{"formula": "In₂Al₂PAs₃", "sg": "P3m1", "case": "As_In[0] defect (site 2 of 2), 32-atom supercell, referenced to the pure elements", "xc": "revTPSS", "remark": "doubtful: it includes the strain energy of another functional's geometry", "formation energy E_f [eV]": 1.40}